Ti4MoWCr6 (space group I4/mmm); GGA-PBEsol; mean density of states in a window of roughly ±0.4 eV centred on EF 1.291 states/eV per atom; ω_max(Γ) of the simulation cell 292.6 1/cm; ΔE_mix vs. P4/mmm Ti2WCr3 and P4/mmm Ti2MoCr3 0.723 meV/atom
In7NP3As3 (space group Imm2, #44), gallium on the indium site (Ga_In) (site 7 of 7), substituted fraction x = 1/14; r2SCAN+D3(BJ) (remark: doubtful: it includes the strain energy of another functional's geometry); ΔE_sub -0.20 eV
brownmillerite-type dicalcium aluminate, antimony on the calcium site (Sb_Ca), substituted fraction x = 1/8; r²SCAN; total spin moment per cell 1 μB
La2RhSn4 (space group Amm2); GGA-PBEsol; cell parameter a 4.547 angstrom; lattice parameter b 4.593 angstrom; lattice constant c 17.42 angstrom; ρ_calc 7.811 g/cm^3; average nearest-neighbor distance 2.852 angstrom; smallest interatomic separation 2.557 angstrom
MgHgI2 (space group P6_3/mmc, #194); HSE; computed widest gap in the density of states around EF 3.581 eV; computed energy of the lowest unoccupied state relative to the highest occupied state 3.581 eV
NaMgCuF6 (space group P312, #149); HSE; cell parameter a 5.131 angstrom; lattice constant c 4.960 angstrom; ρ_calc 3.301 g/cm^3; average nearest-neighbor distance 1.952 angstrom; smallest interatomic separation 1.888 angstrom
Mo4S5Te3 (space group Pm), neutral Mo-on-Te antisite (site 1 of 3), 24-atom cell, from the pure elements; N12 (remark: doubtful: it includes the strain energy of another functional's geometry); defect formation enthalpy ΔHf 4.87 eV
NbRuCoAg (space group Pmmm, #47); HSE; mean density of states in a window of roughly ±0.4 eV centred on EF 0.400 states/eV per atom; near-EF spin polarization 15.30 %; largest on-site spin moment 1.919 μB
MnIr2Co (space group P4/mmm, #123), neutral cobalt vacancy (V_Co), pure-element reservoirs, 32-atom supercell; GGA-PBEsol (remark: doubtful); defect formation enthalpy ΔHf 2.24 eV
W2Mo2S5Te3 (space group P3m1), neutral Te vacancy (site 3 of 3), 48-atom cell, from the pure elements; r²SCAN (remark: doubtful: it includes the strain energy of another functional's geometry); defect formation enthalpy ΔHf 1.67 eV
Ge4SeTe3 (space group Cm, #8), neutral antisite selenium on the tellurium sublattice (Se_Te) (site 1 of 2), pure-element reservoirs, 24-atom supercell; r²SCAN; defect formation enthalpy ΔHf -0.18 eV
CaGa2Sn(001) (space group Pnma, #62), t_film = 11.3 Å; GGA-PBEsol (remark: doubtful); mean density of states in a window of roughly ±0.2 eV centred on EF 0.429 states/eV per atom